DFT results

With r2SCAN+rVV10, we obtain for Hf₂₈N₂₉ [R3̄m, No. 166] a density ρ of 13.47 g cm⁻³, a formation energy with respect to competing phases of 32 meV per atom, an E_coh per atom of 7.70 eV atom⁻¹ and a density of states at the Fermi level of 0.13 per eV per atom.
Calculations on Sc₅As₄Se [Immm, No. 71] with r2SCAN+rVV10 yield a density ρ of 4.94 g cm⁻³, a formation energy with respect to competing phases of 3 meV per atom, an E_coh per atom of 5.30 eV atom⁻¹ and a density of states at the Fermi level of 0.20 per eV per atom.
Calculations on Mg3CdSe4 [P-43m] with r2SCAN+rVV10 yield a density ρ of 3.91 g cm⁻³, a formation energy with respect to competing phases of 19 meV per atom and an E_coh per atom of 3.47 eV atom⁻¹.
Calculations on the LaCo₂B₂ (001) surface [I4/mmm, No. 139] with DFT (r2SCAN) yield a non-dissociative CH₄ adsorption energy with the r2SCAN functional of -0.10 eV.
Calculations on NaGa₅S₈ [Cmc2₁, No. 36] with hybrid DFT (HSE06) yield a computed VBM–CBM gap of 2.56 eV.
Calculations on the Cs₃W₂Si₂N₈ (110) surface [I4̄2d, No. 122] with DFT (r2SCAN) yield a surface energy per unit area of 0.96 J m-2.
Calculations on ZnBe3Se4 [Pm] with r2SCAN+rVV10 yield a bulk modulus K of 77 GPa.
Calculations on the FeTaW₆Se₁₆ (100) surface [Amm2, No. 38] with r2SCAN+rVV10 yield a surface energy per unit area of 0.19 J m-2.